CdZn3Se2Te2 in Pmm2 by HSE06 => calculated widest gap near the Fermi level 1.661 eV, calculated gap between filled and empty levels 1.661 eV
La2Cu4Ga3Sn in P-4m2, neutral copper on the gallium site (CuGa) (5-fold site), 30-atom supercell, referenced to the pure elements by r²SCAN => formation energy 1.30 eV
Nb5S2 in I4/mmm, (110) slab, t_film = 4.7 Å by MACE-MPA-0 (machine-learned potential) => surface energy 1.37 J/m2
La3NOS2 in C2/m, (100) slab, t_film = 7.8 Å by r²SCAN => ionization energy 3.76 eV